DFT results

An H atom (of a hydroxyl; nearest O at 0.984 and 1.85 Å; its O has Ga at 1.89 Å (which has 4 O), Zn at 2.03 Å (4 O)) at interstitial H (charge +1; as a hydroxyl; nearest metals Ga at 2.3 Å, Ga at 2.4 Å, Zn at 2.6 Å, Zn at 2.6 Å and Ga at 2.9 Å) in amorphous InGaZnO₄ (a-InGaZnO₄) was studied in HSE06 on r²SCAN geometries (remark: such values missed their lab check, which had only other elements; a learned potential made the glass), where its ²H quadrupolar coupling constant (C_Q) equals 0.236 MHz and its EFG tensor asymmetry equals 0.08.